Calculated properties

Task: estimate the LAK on r2SCAN geometries result for GaN (P63mc) with Ge on 1.39% of the N sites (6.1×10²⁰ cm⁻³) (periodic array of neutral dopants, at the undoped r2SCAN lattice, no spin-orbit coupling) (remark: not checked against measurements).
Answer: theoretical mean energy of the second-lowest minority-spin Ge p level in the gap (above the valence band edge) 1.24 eV, theoretical bottom of the second-lowest minority-spin Ge p level in the gap (above the valence band edge) 1.17 eV, theoretical top of the second-lowest minority-spin Ge p level in the gap (above the valence band edge) 1.31 eV, filling of the second-lowest minority-spin Ge p level in the gap 50 % and share on Ge of the second-lowest minority-spin Ge p level in the gap 31 %